Computed values

Calculations on Cu3MgS2Se2 in P3m1 with r2SCAN yield a length of lattice vector a of 3.807 Å and a unit-cell edge length c of 12.73 Å.